formula	symmetry	functional	percent change in lattice parameter a per 1% change in volume	percentage change in lattice constant c for a volume change of 1%
Hf2ZrN2	R-3m	r²SCAN	0.34	0.33